First-principles data

Calculations on TbNi2Ge2 in P4/nmm with a learned potential, quasi-harmonic to first order, on a structure that the potential relaxed and DFT didn't yield a mean linear thermal expansion at 300 K by a learned potential of 11.6 10⁻⁶/K, a mean linear thermal expansion from 300 to 1000 K by a learned potential of 12.2 10⁻⁶/K, a mean Grüneisen parameter at 300 K by a learned potential of 1.84, a thermal pressure coefficient at 300 K by a learned potential of 4.56 MPa/K, a thermal expansion along a at 300 K by a learned potential of 17.3 10⁻⁶/K and a thermal expansion along b at 300 K by a learned potential of 17.3 10⁻⁶/K.

With r2SCAN+rVV10, we obtain for Cs₂S₂Te in Cmc2₁ a volume of 35.6 Å³ per atom.

Calculations on F₇Zn₃ in Cmmm with r2SCAN+rVV10 yield a width of the clear window above the lowest plasmon of 7.15 eV, a width of the hyperbolic range of photon energy of 0.82 eV, a chroma C* of 27, a lightness L* of 52, a redness a* of -9 and a yellowness b* of 25.

Calculations on CsO₂Sb in C2/c with DFT-HSE06 (remark: without LO-TO splitting) yield a highest zone-center phonon frequency of 642 cm⁻¹.

With DFT-r2SCAN, we obtain for As₂GaLi₃ in Cmce a formation energy of -0.73 eV per atom.

Calculations on DyPd2In in Fm-3m with a learned potential, Reuss's bound at 300 K, on a structure that the potential relaxed and DFT didn't yield a Reuss bulk modulus at 300 K by a learned potential of 111.3 GPa.

In experiments on SnSe (Pnma), the density is 6.2 g/cm³ and the cohesive energy is 619 kJ/mol (heats of formation). With r2SCAN+rVV10, we obtain for α-SnSe in Pnma a density of 6.04 g/cm³, an energy above competing phases of -92 meV/atom and a cohesive energy of 3.56 eV/atom.

Calculations on HgIBr in P42mc with r2SCAN+D4 yield a mean electron effective mass of 0.26 electron masses.

With DFT-r2SCAN, we obtain for Bi2TaNbO8 in C2 an electronic permittivity by r2SCAN of 6.02.

Calculations on HfTa10O25 in P-4m2 (wavelength: 633, thickness: 10) with r2SCAN, from the optical spectrum yield a plasma energy of the free electrons of 2.41 eV.

Experimentally, CuAlSe2 (I-42d) has a density of 4.69 g/cm³ (chalcopyrite, 298 K). With DFT-r2SCAN, we obtain for chalcopyrite copper aluminum diselenide a density of 4.77 g/cm³, an energy above competing phases of -44 meV/atom and a cohesive energy of 3.89 eV/atom.

With r2SCAN+rVV10, we obtain for AuSe₂ in P3̄m1 a net magnetic moment of 0.00 μB per atom.

Calculations on Cu₃Lu₅NiY in Cm with DFT-r2SCAN yield a calculated band gap of 0.00 eV.

With a learned potential, harmonic, on a structure that the potential relaxed and DFT didn't, we obtain for CoF₆K₂Li in P3̄m1 a lowest optical phonon at Γ (negative if imaginary) by a learned potential of 47 cm⁻¹, a highest phonon at Γ without the LO shift by a learned potential of 659 cm⁻¹, a lowest phonon among the waves that double the cell (negative if imaginary) by a learned potential of -20 cm⁻¹, a most imaginary phonon (negative, or 0 if there is none) by a learned potential of -20 cm⁻¹ and a top of the phonon spectrum by a learned potential of 661 cm⁻¹.

Calculations on Ba3Sr in P63/mmc with linear response in PBEsol yield an electron-phonon coupling λ of 0.44.

Calculations on Br₃Cl₂F₃ in P1 with r2SCAN+rVV10 yield a volume of 22.9 Å³ per atom.

In the lab, CdBr2 (R-3m) shows a cohesive energy of 2.25 eV per atom (heats of formation). In the lab, CdBr2 (hexagonal) shows a density of 5.192 g/cm³. Calculations on CdBr₂ (cadmium bromide) in Pnnm with r2SCAN+rVV10 yield a density of 5.27 g/cm³, an energy above competing phases of 45 meV/atom and a cohesive energy of 2.43 eV/atom.

Calculations on LiSb in P4/mmm with r2SCAN+rVV10 yield a volume of 21.3 Å³ per atom.

Calculations on CsIO₃ (cesium iodate) in R3m with DFT-HSE06 (remark: without LO-TO splitting) yield a highest zone-center phonon frequency of 805 cm⁻¹.

Calculations on Au₃Bi₂In in P3m1 with DFT-PBE yield a formation energy of -0.09 eV per atom.

Calculations on BaCu₈O₁₆Sr₃ in Cmmm (temperature: 300, mass of: Ba, mass: 87.6) with Boltzmann equation in r2SCAN, with Ba's mass set to 87.6 yield a share of the heat-carrying phonons' scattering that is by four-phonon collisions at 300 K by the Boltzmann equation in r2SCAN, with one element's mass changed of 11 % and a free path beyond which half of the heat is carried at 300 K by the Boltzmann equation in r2SCAN, with one element's mass changed of 15.6 nm.

With PBEsol, quasi-harmonic to first order, we obtain for LiZr2S4 in Fd-3m a mean linear thermal expansion at 300 K by PBEsol of 8.0 10⁻⁶/K, a mean linear thermal expansion from 300 to 1000 K by PBEsol of 9.3 10⁻⁶/K, a mean Grüneisen parameter at 300 K by PBEsol of 0.80 and a thermal pressure coefficient at 300 K by PBEsol of 1.45 MPa/K.

Calculations on BaBr₃Na in Pnma (temperature: 300) with Boltzmann equation in r2SCAN yield a mean lattice thermal conductivity in r2SCAN at 300 K of 0.40 W/(m K).

With DFT-r2SCAN, we obtain for Ca3MgGe5O14 in P321 a volume of 12.2 Å³ per atom.